Simulation summary

| crystal | case | theory | remark | weakening of adsorption relative to the clean surface (positive if weaker) [eV] |
|---|---|---|---|---|
| Mo(N(CH3)2)4 adsorbed on Mo(110) precovered with 4.6 O per nm² | 1.75 nm² of surface per periodic cell | r2SCAN+rVV10//rev-vdW-DF2 | the same calculation in rev-vdW-DF2 missed its lab check on clean surfaces; an adsorbed state may be short-lived | 0.39 |
| Ru(CO)3 adsorbed on Ru(0001) with an O precoverage of 12.6 nm⁻² | 1.59 nm² of surface per periodic cell | RPBE//rev-vdW-DF2 | the same calculation in rev-vdW-DF2 missed its lab check on clean surfaces; the clean surface's cell may differ in width; it binds differently on the clean surface | 1.39 |